Q: What does Boltzmann equation in PET-MAD, on a structure that the potential relaxed and DFT didn't give for LaAc3Al4O12 in Im-3m (temperature: 300, grain: 20)?
A: The four-phonon scattering rate normalized to the total rate for heat-carrying phonons at 300 K (BTE with MLP force constants) is 5.0 %, the Λ$_{50}$ at 300 K (phonon BTE, MLIP) is 40.6 nm, the κ$_{ph}$(300 K) along a from Boltzmann transport with a machine-learned force field is 12.87 W/(m·K), the MLIP-BTE κ$_{l}$ ∥ b at 300 K is 12.87 W/(m·K), the κ$_{L}$,c(300 K) from MLIP + phonon BTE is 12.87 W/(m·K) and the average lattice thermal conductivity at 300 K for a grain size of 20 nm (BTE, machine-learning potential) is 6.15 W/(m·K).